Calculated properties

Q: What does DFT (PBEsol) give for interstitial Fe in 4H-SiC (space group P63mc) (4H polytype, charge -2) (remark: from a small supercell, whose images affect the defect strongly)?
A: The on-site force constant of Fe (softest direction) is 21.7 eV/Å², the on-site force constant of Fe (intermediate direction) is 21.7 eV/Å² and the on-site force constant of Fe (stiffest direction) is 22.5 eV/Å².

Task: estimate the hybrid DFT (HSE06) result for substitutional Fe on the Al site in corundum (Al2O3) (neutral, 5 unpaired electrons).
Answer: on-site force constant of Fe (softest direction) 18.7 eV/Å², on-site force constant of Fe (intermediate direction) 23.3 eV/Å² and on-site force constant of Fe (stiffest direction) 23.3 eV/Å²